According to PET-OMAD-S (machine-learned potential), B1 Bi2 Ni6 [#225] (-1% strain applied along the [110] axis) has an energy difference ΔE with respect to the unstrained lattice of -0.075 meV per atom and a stress along the uniaxial loading direction (positive for tension) of -0.390 GPa.